With r2SCAN+rVV10, we obtain for tetragonal AuTh2 (No. 140) a shear elastic modulus of 29 GPa and an elastic modulus of 78 GPa.

Calculations on orthorhombic GaHo3S6 (No. 36) with r²SCAN yield a shear elastic modulus of 34 GPa and an elastic modulus of 89 GPa.